Computed values

- p(2×2)-reconstructed clean Si(100) with buckled dimers, one impact of a neutral 50 eV Ar atom, impact at θi = 30°, aimed 0.69 Å off the topmost Si and 1.27 Å off Si lying 1.4 Å below the top, slab held at 0 K, depths counted downward from the highest host atom, negative above it: r2SCAN molecular dynamics (remark: one trajectory, not a mean) ΔPE at 562.3 fs 22.43 eV, ΔPE at 688.3 fs 20.07 eV
- rearranged model of NH2- and NH-bearing amorphous Si3N4 with HF adsorbed at an areal density of 5.2 nm⁻², 1.16 nm^2 surface supercell: HSE06//r2SCAN+rVV10 (remark: a rebuilt layer, which a real surface needn't reach; one patch of a glass that a learned potential made; the starting surface has a lower form) vacuum potential energy step change from the unmodified surface, relative to the deep-slab potential 0.44 eV
- As on Ga's site with added H near the interface of Al2O3 on cation-terminated In0.5Ga0.5As(001), 3.1 Å from interface 1 into the In0.5Ga0.5As, whose upper (001) face is cation-terminated and abuts Al2O3: DFT-r2SCAN (remark: one site in one model; the passivant doesn't stay bonded at the defect; not checked against measurements) binding energy of H referenced to interstitial H (7.3 Å into In0.5Ga0.5As), Fermi energy at the VBM of In0.5Ga0.5As, positive = bound 0.61 eV, binding energy (positive if bound) relative to interstitial H 7.3 Å into the In0.5Ga0.5As, Fermi level at mid-gap of In0.5Ga0.5As 0.70 eV, binding energy (positive if bound) relative to interstitial H 7.3 Å into the In0.5Ga0.5As, Fermi level at the CBM of In0.5Ga0.5As 0.80 eV
- hydroxylated anatase TiO2(001) at a terminal OH coverage of 4.7 nm⁻², surface Ti atom (bonded to 6 O; 1.5 Å below the adsorbate-free surface's top heavy atom) beside intact adsorbed Hf(OMe)4, coverage 0.78 × 10¹⁴ cm⁻²: HSE06 ΔSCF on r2SCAN+rVV10 geometries (remark: its lab check passed, but had no case like this; the real surface's full reconstruction is left out; its calibration, in a metal, may not carry over; less sure for a transition metal in a compound) binding energy Eb of the titanium 2p3/2 level with respect to the vacuum level of the surface without adsorbates (calibrated to one measured line) 463.74 eV
- reaction H2* + I* → HI* + H* on Si-terminated ZrSi2(021) (axes c < a < b): rev-vdW-DF2 (remark: this method missed its lab check) reaction barrier referenced to the separately adsorbed reactants 1.41 eV
- amorphous indium-zinc oxide (1:5 In:Zn), Zn atom (bonded to 4 O; to 5 O without the defect; 2.44 Å from the defect) at interstitial H (charge +1; as a hydroxyl; nearest metals Zn at 2.4 Å, Zn at 2.5 Å, Zn at 2.5 Å, Zn at 2.6 Å and Zn at 2.6 Å): LAK on r2SCAN geometries (remark: such values missed their lab check; a learned potential made the glass; includes a lasting rearrangement of the glass) ⁶⁷Zn C_Q 20.3 MHz
- rhombohedral LaAlO3 (R-3c), N on O's site, net spin 0 μB at charge +3 and 1 μB at charge +2, in a metastable form at charge +3: DFT-HSE06 (remark: one charge is never the lowest (negative U)) total mass-weighted distortion ΔQ (+3/+2) 8.28 amu^½ Å, maximum atomic displacement between charge states +3 and +2 1.16 Å
- gaseous Cr(CO)4(NMe3)⁺, quartet, cation of: tetracarbonyl(trimethylamine)chromium: ωB97X-D3(BJ) (remark: a ground state's spin is unsure) distance from central Cr to ligand C 2.016 Å, Cr–N interatomic distance 2.196 Å, smallest C–Cr–C bond angle 88 °, largest C–Cr–C bond angle 159 °, smallest C–Cr–N valence angle 99 °, maximum C-Cr-N angle 102 °
- an O vacancy with 2 N in place of 2 O beside it near the interface of amorphous HfO2 on amorphous SiO2, 1.2 Å into the amorphous HfO2 from interface 1: TASK (remark: one site in one model; shallow levels aren't counted; involves a charge at which two N have bonded as N2 or its anion; the defect moves or rebonds away from this site; a nearby site is lower; a lower state of another sort isn't counted) energetically favored charge state with the Fermi level at the top of the valence band of amorphous HfO2 6 e, stable charge q with the Fermi energy at the amorphous HfO2 conduction-band edge -2 e
- antiparallel-stacked MgCl2 bilayer (interlayer sliding, AbC AcB → AbC BaC), stacking written from the bottom layer up, anion sites capitalized: DFT (LDA) (remark: not checked against measurements) fixed lattice constant (a = a_monolayer) 3.560 Å, change in the potential step ΔV = V(vacuum above) − V(vacuum below) 20.9 mV, switchable vertical polarization in 2D (half the absolute difference in areal dipole density between the two states) 0.093 pC/m, sliding activation barrier Ea 8.83 meV per unit cell, lateral sliding barrier divided by the in-plane cell area 0.804 meV/Å^2, maximum interlayer shear stress 202 MPa
- aqueous reaction Si(NH2)2(OH)-NHSiH3 + OH⁻ (Si–N scission, SiN_x cluster model), 2 added explicit waters, c(etchant) = 1 mol/L, along the associative path: DLPNO-CCSD(T)/CBS//B3LYP-D4 plus ωB97M-V/SMD solvation (remark: this method missed its lab check; ωB97M-V's Si-N barriers are far below those from measured etch rates) Gibbs free energy of activation ΔG‡ at 25 °C for the greatest climb from the reactants or any previously reached minimum 66.4 kJ/mol, log10 of the Eyring rate constant per bond (s⁻¹) at 25 °C and 1 M etchant 1.2
- amorphous In-Ga oxide (In:Ga = 3:1), O atom (bonded to 2 In and 2 Ga; 3.38 Å from the defect) at an O vacancy (charge +2; the missing O was bonded to 2 In and 1 Ga; nearest metals In at 2.3 Å, Ga at 2.3 Å, In at 2.4 Å, Ga at 3.2 Å and In at 3.4 Å): LAK on r2SCAN geometries (remark: such values missed their lab check; a learned potential made the glass; includes a lasting rearrangement of the glass) ¹⁷O quadrupole coupling C_Q (eQV_zz/h) 1.95 MHz